We ran r²SCAN + transition-state theory with r²SCAN vibrations on Al3Nb [I4/mmm] (stoichiometric crystal, D022 structure) (remark: this method missed its lab check on diffusion in compounds; leaves out a mechanism that could be faster; uses lower magnetic states in which it wasn't relaxed; a lower path may exist) and found that its E_a of Nb net-transport diffusivity (not tracer) at 300 °C, ⊥ c is 5.04 eV, its lg(D_⊥c/(cm²/s)) of Nb, net-transport non-tracer diffusivity, T = 100 °C is -68.2, its lg(D_⊥c/(cm²/s)) of Nb, net-transport non-tracer diffusivity, T = 300 °C is -44.5, its lg(D_⊥c/(cm²/s)) of Nb, net-transport non-tracer diffusivity, T = 400 °C is -37.9, its pre-exponential factor of the net-transport (non-tracer) diffusion coefficient of Nb in the basal plane is 0.6 cm²/s and its activation volume for Nb diffusion perpendicular to the c axis, net transport rather than tracer is 1.60 atomic volumes.
When the reaction Hf(OiPr)4 → C12H27HfO4* + H* (by C-H scission; Hf(OiPr)4 = tetraisopropoxohafnium) on bare Cu(111) (1.48 nm² cell, gas at 10 Pa) is calculated with transition-state theory on optB88-vdW//r²SCAN+rVV10 (remark: r2SCAN+rVV10 missed its lab check on sticking probabilities; with estimated vibrations), the Arrhenius parameter E_a for the rate constant from the adsorbed state at 250 °C is 0.95 eV, the log10(k/s⁻¹) from the adsorbed state at 250 °C is 2.7, the log10 of the backward rate constant (s⁻¹) at 250 °C is 9.1 and the log10 of the reaction probability at 250 °C is -1.0.
We ran DFT (LDA) on Sn-substituted wurtzite Zn0.67Mg0.33O (cation-site fraction 4.17%) with compensating cation vacancies (cation-site fraction 4.17%) (fully relaxed, single Zn28Mg16Sn2O48 SQS) (remark: not checked against measurements) and found that its longitudinal bulk acoustic wave velocity along the c axis, open circuit is 5.86 km s⁻¹.
We ran r²SCAN+rVV10 on wurtzite Ga0.75Sc0.25N containing 8.33 at.% yttrium relative to total cations (zero stress, one Ga32Sc12Y4N48 special quasirandom structure (SQS), single-domain) (remark: not checked against measurements) and found that its C11 is 270 GPa, its C12 is 143 GPa, its C13 is 120 GPa, its C33 is 225 GPa and its C44 is 74 GPa.